Within r²SCAN, the (010) surface of AgCuO2 (space group P21/c) (8.2 Å film) is found to have a specific surface energy of 1.29 J m-2.